| Compound | Space group | System | Theory | Remark | Result |
|---|---|---|---|---|---|
| β-Ga2O3 | No. 12 | (F_{O}–Fe_{Ga}) defect complex, charge 0, spin 2, on the O site with 3 Ga at a mean 1.91 Å and the Ga site with 6 O at a mean 2.00 Å, about C1 symmetry, nucleus: O with 2 Ga at 1.81 to 1.82 Å and 1 Fe at 1.98 Å, 1.98 Å from the atom with the most spin | HSE06 | - | isotropic ¹⁷O hyperfine coupling a -12.2 MHz; axial ¹⁷O hyperfine coupling b (A∥ = a + 2b) -1.07 MHz; quadrupole coupling eQVzz/h of ¹⁷O 5.93 MHz; field-gradient asymmetry η 0.39; net spin on the atom (in its Voronoi cell) 0.062 electrons; net s spin on the atom (in its PAW sphere) 0.005 electrons |
| hafnon (HfSiO4) | - | Ni_{Hf}, charge 0, spin 1, about C1 symmetry, nucleus: O with 1 Si at 1.62 Å, 1 Ni at 2.12 Å and 1 Hf at 2.17 Å, 2.12 Å from the atom with the most spin | HSE06 | - | isotropic ¹⁷O hyperfine coupling a -21.7 MHz; axial ¹⁷O hyperfine coupling b (A∥ = a + 2b) -3.17 MHz; quadrupole coupling eQVzz/h of ¹⁷O 3.52 MHz; field-gradient asymmetry η 0.59; net spin on the atom (in its Voronoi cell) 0.028 electrons; net s spin on the atom (in its PAW sphere) 0.005 electrons |
| α-Al2O3 | No. 167 | Mo_{i}, charge +2, spin 1, about S6 symmetry, nucleus: O with 4 Al at 1.81 to 1.98 Å, 4.47 Å from the atom with the most spin, mean of 6 alike | HSE06 | - | isotropic ¹⁷O hyperfine coupling a -0.25 MHz; axial ¹⁷O hyperfine coupling b (A∥ = a + 2b) -0.17 MHz; quadrupole coupling eQVzz/h of ¹⁷O 2.22 MHz; field-gradient asymmetry η 0.67; net spin on the atom (in its Voronoi cell) 0.001 electrons; net p spin on the atom (in its PAW sphere) 0.001 electrons |
| rutile GeO2 | P42/mnm | As on Ge's site next to Si on Ge's site, charge 0, spin 1/2, about C2v symmetry, nucleus: O with 3 Ge at 1.88 to 1.90 Å, 4.34 Å from the atom with the most spin, mean of 2 alike | PBEsol on HSE06 geometries | this charge is never the stable one | isotropic ¹⁷O hyperfine coupling a -24.2 MHz; axial ¹⁷O hyperfine coupling b (A∥ = a + 2b) -1.26 MHz; quadrupole coupling eQVzz/h of ¹⁷O 7.82 MHz; net spin on the atom (in its Voronoi cell) 0.010 electrons |
| baddeleyite-type HfO2 | - | (S_{O}–Sc_{Hf}) defect complex, charge 0, spin 1/2, on the O site with 3 Hf at a mean 2.08 Å, about C1 symmetry, nucleus: O with 4 Hf at 2.15 to 2.26 Å, 2.84 Å from the atom with the most spin | PBEsol on HSE06 geometries | this charge is never the stable one | isotropic ¹⁷O hyperfine coupling a -13.2 MHz; axial ¹⁷O hyperfine coupling b (A∥ = a + 2b) -7.66 MHz; quadrupole coupling eQVzz/h of ¹⁷O -0.57 MHz; net spin on the atom (in its Voronoi cell) 0.053 electrons |
| anatase TiO2 | I41/amd | Al on Ti's site next to N on O's site, charge +1, spin 1/2, about Cs symmetry, nucleus: O with 1 Al at 1.89 Å and 2 Ti at 1.90 to 1.96 Å, 2.66 Å from the atom with the most spin, mean of 2 alike | r²SCAN on HSE06 geometries | in a test radical the isotropic part was over 25% off the all-electron value | isotropic ¹⁷O hyperfine coupling a -11.3 MHz; axial ¹⁷O hyperfine coupling b (A∥ = a + 2b) -2.25 MHz |
| ZrHfO4 | No. 7 | (La_{Hf}–V_{O}) defect complex, polar orthorhombic phase, Hf and Zr in alternate (001) planes, charge -2, spin 1/2, on the O site with 2 Hf and 1 Zr at a mean 2.11 Å, about C1 symmetry, nucleus: O with 2 Hf at 2.06 to 2.16 Å and 1 Zr at 2.12 Å, 4.78 Å from the atom with the most spin | r²SCAN on HSE06 geometries | in a test radical the isotropic part was over 25% off the all-electron value | isotropic ¹⁷O hyperfine coupling a -9.29 MHz; axial ¹⁷O hyperfine coupling b (A∥ = a + 2b) -2.16 MHz |
| zincite (ZnO) | - | Pb_{Zn}, charge +1, spin 1/2, about C3v symmetry, nucleus: O with 3 Zn at 2.00 to 2.01 Å and 1 Pb at 2.19 Å, 2.19 Å from the atom with the most spin, mean of 4 alike | HSE06 | - | isotropic ¹⁷O hyperfine coupling a -87.0 MHz; axial ¹⁷O hyperfine coupling b (A∥ = a + 2b) -27.7 MHz; quadrupole coupling eQVzz/h of ¹⁷O -2.06 MHz; field-gradient asymmetry η 0.09; net spin on the atom (in its Voronoi cell) 0.164 electrons; net s spin on the atom (in its PAW sphere) 0.011 electrons |
| cubic Y2O3 | No. 206 | (Hf_{Y}–Zr_{Y}) defect complex, charge +1, spin 1/2, on the Y site with 6 O at a mean 2.28 Å and the Y site with 6 O at a mean 2.28 Å, about C1 symmetry, nucleus: O with 1 Zr at 2.13 Å and 3 Y at 2.26 to 2.33 Å, 2.13 Å from the atom with the most spin | HSE06 | - | isotropic ¹⁷O hyperfine coupling a -9.96 MHz; axial ¹⁷O hyperfine coupling b (A∥ = a + 2b) -5.35 MHz; quadrupole coupling eQVzz/h of ¹⁷O -1.42 MHz; field-gradient asymmetry η 0.78; net spin on the atom (in its Voronoi cell) 0.083 electrons; net s spin on the atom (in its PAW sphere) 0.001 electrons |
| rocksalt MgO | - | (Ga_{Mg}–Sc_{Mg}) defect complex, charge +1, spin 1/2, about C2v symmetry, nucleus: O with 5 Mg at 2.07 to 2.13 Å and 1 Ga at 2.17 Å, 2.17 Å from the atom with the most spin, mean of 2 alike | PBEsol on HSE06 geometries | this charge is never the stable one | isotropic ¹⁷O hyperfine coupling a -110 MHz; axial ¹⁷O hyperfine coupling b (A∥ = a + 2b) -10.6 MHz; quadrupole coupling eQVzz/h of ¹⁷O -1.46 MHz; net spin on the atom (in its Voronoi cell) 0.078 electrons |
| zincblende BN | - | (O_{N}–V_{B}) defect complex, charge -1, spin 1/2, about Cs symmetry, nucleus: O with 3 B at 1.52 Å, part of the defect, 2.82 Å from the atom with the most spin | r²SCAN on HSE06 geometries | in a test radical the isotropic part was over 25% off the all-electron value | isotropic ¹⁷O hyperfine coupling a 2.77 MHz; axial ¹⁷O hyperfine coupling b (A∥ = a + 2b) -0.39 MHz |
| bixbyite In2O3 | - | (Hf_{In}–V_{In}) defect complex, charge -1, spin 1/2, on the In site with 6 O at a mean 2.18 Å and the In site with 6 O at a mean 2.19 Å, about C1 symmetry, nucleus: O with 4 In at 2.14 to 2.27 Å, 2.67 Å from the atom with the most spin | PBEsol on HSE06 geometries | this charge is never the stable one | isotropic ¹⁷O hyperfine coupling a -0.72 MHz; axial ¹⁷O hyperfine coupling b (A∥ = a + 2b) -10.5 MHz; quadrupole coupling eQVzz/h of ¹⁷O 1.77 MHz; net spin on the atom (in its Voronoi cell) 0.062 electrons |